Calculated properties

Within r2SCAN, an O atom (neighbours Ga at 1.84 Å (which has 5 O), Zn at 1.88 Å (4 O), In at 2.09 Å (5 O); 2.75 Å from the defect) at interstitial H (charge -1; as H on metal; nearest metals In at 1.9 Å, In at 1.9 Å, Ga at 3.2 Å, Ga at 3.2 Å and Zn at 3.3 Å) in low-density non-crystalline InGaZnO4 (mass density 4.75 g/cm³) (remark: such values missed their lab check; a learned potential made the glass; usually not the lowest form at this charge; includes a lasting rearrangement of the glass) is found to have a NQCC C_Q for ¹⁷O of 4.89 MHz and a quadrupolar asymmetry of 0.53.